First-principles data

Compound & Symmetry & Functional & Average volume per atom [Å^3/atom] \\
\hline
Zr2TiS3Se3 & R3 & PET-MAD-S 1.6+D3(BJ) (machine-learned potential) & 22.8 \\
half-Heusler titanium cobalt antimonide & F-43m & SCAN & 16.4 \\